compound, case, functional, remark, shortest Si–O bond length [Å], max. Si-O bond distance [Å], silicon–carbon bond distance to the adsorbate [Å]
"dried amorphous SiO2 substrate with exposed, strained silicon sites and 1.4 × 10¹⁴ free OH groups per cm²", "surface Si atom (bonded to 3 O, and to C of the adsorbate; 1.3 Å below the adsorbate-free surface's top heavy atom) beside reacted CO (inserted into a surface Si-O bond), surface concentration Γ = 0.69 nm⁻²", r²SCAN+rVV10, "one small patch, and a learned potential made the glass; the surface is metastable, as it has a lower form; other products may be lower", 1.63, 1.66, 1.91